{"compound": "RhPd2Pt2Zn5", "space_group": "R-3m", "system": "no spin", "method": "DFT-r2SCAN", "B0 [GPa]": 183}
{"compound": "Zn₂GaCr₃O₈ (zinc gallium chromium oxide)", "space_group": "#166", "method": "DFT-r2SCAN", "E_form [eV/atom]": -2.21}
{"compound": "NbRhSn half-Heusler", "method": "DFT-r2SCAN", "E_form [eV/atom]": -0.58}
{"compound": "Ti3AuN", "space_group": "Cmcm", "method": "DFT-PBEsol", "E_form [eV/atom]": -1.10}
{"compound": "TlLaO2", "space_group": "R-3m", "system": "start: r²SCAN", "method": "GW (G0W0@r2SCAN)", "computed VBM–CBM gap [eV]": 2.71}
{"compound": "Sr₂LuSbO₆", "space_group": "#148", "observed": "Sr2LuSbO6 (cubic, Fm-3m): density = 6.9 g/cm³", "method": "DFT-r2SCAN", "D_calc [g/cm³]": 6.86, "signed distance to the hull of all other phases (positive above) [meV per atom]": -78, "cohesive energy [eV/atom]": 5.70}
{"compound": "GdAl₂Si₂ (gadolinium aluminum silicide)", "space_group": "#164", "method": "DFT-r2SCAN", "D_calc [g/cm³]": 4.38, "signed distance to the hull of all other phases (positive above) [meV per atom]": -11, "cohesive energy [eV/atom]": 4.52, "DOS(EF) [per eV per atom]": 0.35}
{"compound": "LiYTl intermetallic", "space_group": "#189", "method": "DFT-r2SCAN", "total magnetic moment per atom [μB per atom]": 0.00}
{"compound": "Ca7Mn3F20", "space_group": "P21/c", "method": "r2SCAN+U", "computed smallest direct gap [eV]": 3.99}
{"compound": "PoI₂ (polonium(II) iodide)", "space_group": "#12", "method": "r2SCAN+rVV10", "average volume per atom [A^3/atom]": 41.6}
{"compound": "LiPdCrF₆ (lithium palladium chromium fluoride)", "space_group": "#163", "method": "r2SCAN+U", "E_form [eV/atom]": -2.56}
{"compound": "K₂NiCl₆ (potassium nickel chloride)", "space_group": "#225", "method": "DD-r2SCANH", "computed VBM–CBM gap [eV]": 2.14}